When the reaction O-[C5H10F3Si]* + Ru(EtCp)2 → O-Ru(EtCp)* + [C5H10F3Si]EtCp (Ru(EtCp)2 = bis(ethylcyclopentadienyl)ruthenium) at a full inhibitor layer of (dimethylamino)dimethyl(3,3,3-trifluoropropyl)silane (bound by SiMe2(C2H4CF3)(NMe2) + H* → SiC5H10F3* + C2H7N; 2.1 per nm²) on a-SiO2 slab with 4.1 surface OH per nm² (1.45 nm² cell, gas at 10 Pa) is calculated with transition-state theory on optB88-vdW//r2SCAN+rVV10 (remark: not checked against measurements; a higher saddle may lie on the way; one patch of a glass that a learned potential made; the slab has a lower form; with estimated vibrations), the log10(r_net / s⁻¹) per site at 150 °C, competing reactions neglected is -39.1, the log10(r_net / s⁻¹) per site at 250 °C, competing reactions neglected is -30.8 and the log10(r_net / s⁻¹) per site at 350 °C, competing reactions neglected is -25.2.